Computed values

fluorinated (1̄11) surface of monoclinic ZrO₂ with 18.0 F atoms per nm², reaction Zr(dmae)2* + 2 F* → Zr vacancy + ZrF2(dmae)2(g) (dmae = 2-dimethylaminoethoxide) at a top Zr atom (originally bonded to 6 F; already out on the surface, 6.4 Å from its lattice site), rebuilt surface geometry, in-plane cell area 1.33 nm² by RPBE//r2SCAN+rVV10 (remark: not checked against measurements; includes a rearrangement of the surface; the surface has many rebuilt forms, and lower ones may exist; the surface is metastable, as it has a lower form) => E_des of the etch product -0.09 eV
α-AlF3(01-12) at its sixfold site, reaction AlBr* + 2 F* → Al vacancy + AlF2Br(g) at a top Al atom (originally bonded to 6 F), 1.92 nm² cell by HSE06-D3(BJ)//r2SCAN+rVV10 (remark: not checked against measurements) => E_des of the etch product 5.20 eV